Calculated properties

## Mg3Cd5S8 (space group R3m, #160)
r2SCAN-L results
remark: doubtful: it includes the strain energy of another functional's geometry
energy of formation: -1.08 eV/atom